First-principles data

Within SevenNet-0 (machine-learned potential), InAlNSb (P3m1) is found to have a formation energy of -0.01 eV per atom.

Within mBJ, tetragonal PbTiO3 (remark: doubtful) is found to have a mean electron effective mass of 1.33 electron masses.

Mn2Cd2AsPI2 (P3m1) (2 + 2 superlattice) was studied in PBE, where its density equals 5.865 g/cm³, its mean distance to the nearest neighbour equals 2.722 Å, its lattice constant a equals 3.961 Å, its lattice constant c equals 28.94 Å, its mean distance from P to its 3 nearest neighbours equals 2.435 Å and its mean distance from As to its 3 nearest neighbours equals 2.577 Å.

Within r2SCAN+D3(BJ), an atomically thin sheet of BiSbS3 (two layers, parallel, S over Bi) (remark: doubtful) is found to have an electron affinity of 5.27 eV.